Task: estimate the PBEsol result for IrRu2MnV2 (space group I4/mmm, #139) (remark: not the ground state; doubtful: the cell and its end members may not have kept one structure).
Answer: energy of mixing from V2MnRu3 and V2MnIr3 in the P4/mmm structure -16.91 meV/atom

Q: What does HSE06 give for V2MnIr2Ru (space group I4mm) (remark: doubtful: the cell and its end members may not have kept one structure)?
A: The energy of mixing from V2MnRu3 and V2MnIr3 in the P4/mmm structure is -33.39 meV/atom.